DFT results

With r²SCAN+rVV10, we obtain for the band of the bend of SiH bonded to Ge and two Si (4 modes per cell) at the reacting site before the step H* + H* → H2(g) (at two bonded surface atoms (Si-H and Ge-H)) on Si(110):H (simulation cell of 1.3 nm²) (remark: not checked against measurements) an infrared intensity (per cell, field normal to the surface) of 1.8 km/mol.
With optB88-vdW//rev-vdW-DF2, we obtain for SiH3CH3 adsorbed on Si-terminated tetragonal MoSi2(112) precovered with 16.9 F per nm² (1.24 nm² cell) (remark: the same calculation in rev-vdW-DF2 missed its lab check on clean surfaces; the surface itself rearranges; the layer has a lower arrangement that the search missed; may include a further rebuilding of the surface) an adsorption energy (negative if bound) of -0.34 eV and a change in adsorption energy from the clean surface (positive if weaker) of 0.04 eV.
Calculations on a 6L WSe₂ stack with AbA BcB CaC BcB CaC BcB stacking (stacking sequence read from the bottom up, capital letters denote anions) with rev-vdW-DF2 with spin-orbit coupling (remark: not checked against measurements) yield a share of the conduction band minimum on layer 5 from the bottom of 12 % and a share of the conduction band minimum on layer 6 from the bottom of 5 %.
Calculations on In migration by the interstitial mechanism in HfN in Fm-3m with RPBE on r²SCAN geometries (remark: not checked against measurements) yield a migration barrier (in all three dimensions) of 3.06 eV, a solution energy at the highest saddle (against bulk In) of 15.57 eV, an energy of the true interstitial above the lowest form, where it takes a host atom's site of 2.70 eV and a migration barrier as a true interstitial, never resting on a host atom's site of 0.37 eV.
Calculations on C on Al's site next to Mg on Al's site in α-Al2O3 in R-3c (in its lowest form at each charge) with HSE06 (remark: not checked against measurements) yield a change in formation energy at a hydrostatic volume change of -1.5% (charge 0) of 127 meV, a change in formation energy at a hydrostatic volume change of +1.5% (charge 0) of -138 meV, a change in formation energy at -2% biaxial strain in the (001) plane (charge 0) of 39 meV, a change in formation energy at +2% biaxial strain in the (001) plane (charge 0) of -132 meV, a change in formation energy at -1% strain under uniaxial stress along [100] in the most favourable orientation (charge 0) of 2 meV and a change in formation energy at +1% strain under uniaxial stress along [100] in the most favourable orientation (charge 0) of -33 meV.
With RPBE on rescaled r²SCAN geometries, we obtain for one additional H atom incorporated in an amorphous W₆₄B₂₀N₁₆ matrix (one structural model, bottleneck (highest saddle) of the easiest percolating pathway, distances to W: 1.74, 1.79, 1.86 Å, zero-point energy neglected) (remark: not checked against measurements; for H in metallic glasses such barriers are mostly above the measured ones; a learned potential made the glass) an activation energy of permeation (per atom, from H2 gas) of 1.10 eV and an activation energy of diffusion of 1.03 eV.
Calculations on a Ga atom (neighbours O at 1.82, 1.84 and 1.91 Å; H at 1.60 Å; nearest metal Ga at 2.68 Å; 1.6 Å from the defect) at an O vacancy with two H 3.4 and 5.8 Å away (charge +2; as one H on metal and a hydroxyl; the missing O was bonded to 2 Ga and 1 Zn; the metals nearest to the vacant site are Ga at 1.7 Å, Ga at 2.0 Å, Zn at 2.2 Å, Ga at 3.3 Å and Zn at 3.4 Å) in amorphous ternary oxide containing gallium and zinc in a mole ratio of 2 to 1 with HSE06 on r²SCAN geometries (remark: such values missed their lab check; a learned potential made the glass; includes a lasting rearrangement of the glass) yield a quadrupole coupling C_Q of ⁷¹Ga of 21.3 MHz and a field-gradient asymmetry η of 0.56.
Calculations on Re_Zr in ordered Hf₀.₅Zr₀.₅O₂ in P-1, triclinic (ordered alloy) with DD-RSH-CAM yield a distance from the Re atom to its nearest neighbour, O (charge 0) of 1.96 Å, a displacement of the Re atom from the lattice site (charge 0) of 0.24 Å, a distance from the Re atom to its nearest neighbour, O (charge -1) of 2.01 Å, a displacement of the Re atom from the lattice site (charge -1) of 0.35 Å, a distance from the Re atom to its nearest neighbour, O (charge -2) of 2.00 Å and a displacement of the Re atom from the lattice site (charge -2) of 0.42 Å.
Calculations on a single Ta adatom on Ru(0001) under 3% of biaxial compression with RPBE (remark: not checked against measurements) yield a hopping diffusion barrier in the easiest direction of 0.481 eV.
Calculations on the reaction Ta-O + CH3OH → Ta-OCH3 + H-O of one molecule with one Ta-O bond in amorphous Ta2O5 (at one 2.03 Å bond picked as typical, with the attacked Ta bonded to 6 O, and the leaving O to 3 Ta at angles of 130° and 135° to the bond) with r²SCAN+rVV10 (remark: barely checked against measurements; a learned potential made the glass; other bonds change too; probably about 0.2 eV too low, to judge by coupled cluster on molecules; the search is unsure in glasses with a metal; includes the molecule's move from another atom, where it may react more easily; the attacked bond doesn't fully break) yield an activation barrier (from the molecule's lowest state beside the bond) of 1.65 eV.
Calculations on an Y_Ca-Hᵢ pair in cubic CaF₂ (most favourable atomic arrangement for each defect charge) with DD-r²SCAN (remark: not checked against measurements) yield a lowest principal value of the elastic dipole (positive if it expands the crystal) (charge 0) of 0.8 eV, a middle principal value of the elastic dipole (positive if it expands the crystal) (charge 0) of 2.1 eV and a highest principal value of the elastic dipole (positive if it expands the crystal) (charge 0) of 2.1 eV.
With PBEsol on HSE06 geometries, we obtain for a Mn_Ga-V_Ga pair in wurtzite GaN (charge -2, spin 3/2, about Cs symmetry, nucleus: Ga with 4 N at 1.94 to 1.96 Å, 3.18 Å from the atom with the most spin) (remark: may be spin-contaminated) a quadrupole coupling eQVzz/h of ⁶⁹Ga of 5.16 MHz and a net spin on the atom (in its Voronoi cell) of 0.005 electrons.
Calculations on the band of the symmetric N-C stretch of CH3 bonded to N (2 modes per cell) at the reacting site after the step O-H* + Mo(NMe2)4 → O-Mo(NMe2)3* + HNMe2 on SiO₂(101) (α-cristobalite, 4.9 single silanols/nm²) (simulation cell of 1.6 nm²) with PBEsol (remark: such values missed their lab check in r2SCAN+rVV10; the product may have lower forms) yield a harmonic wavenumber (intensity-weighted mean) of 915 cm-1.
Calculations on a Ge_Zr-Fᵢ pair in monoclinic ZrO₂ (charge 0, spin 1/2, about C1 symmetry, nucleus: F with 3 Zr at 2.15 to 2.64 Å and 3 O at 2.40 to 2.46 Å, part of the defect, 2.4 Å from the atom with the most spin) with HSE06 (remark: a lower, rearranged state exists; in a test radical the isotropic part was over 25% off the all-electron value) yield an isotropic ¹⁹F hyperfine coupling a of -6.86 MHz and an axial ¹⁹F hyperfine coupling b (A∥ = a + 2b) of -2.74 MHz.
Calculations on the etch step (*N)2(*NH)Si(CH3) + HF(g) + H2O(g) → (*N)2(*NH)SiF + CH4(g) + H2O(g) (HF replacing CH3, with H2O as the proton's relay) on (0001) surface of β-Si₃N₄ terminated by NH₂ (6.0 nm⁻²) and NH (6.0 nm⁻²) (in-plane cell area of 1.50 nm²) with HSE06-D3(BJ)//r²SCAN+rVV10 (remark: not checked against measurements; a proton is already shared or passed in the adsorbed state) yield a co-adsorption energy of both molecules before reaction (negative if bound) of -1.28 eV.
Calculations on a Si_Hf-W_Hf pair in baddeleyite-type HfO₂ (charge 0, spin 1, about C1 symmetry, nucleus: O with 1 W at 2.05 Å and 2 Hf at 2.07 to 2.13 Å, 2.05 Å from the atom with the most spin) with PBEsol on HSE06 geometries yield an isotropic ¹⁷O hyperfine coupling a of 2.74 MHz, an axial ¹⁷O hyperfine coupling b (A∥ = a + 2b) of 2.04 MHz, a quadrupole coupling eQVzz/h of ¹⁷O of -2.65 MHz and a net spin on the atom (in its Voronoi cell) of 0.064 electrons.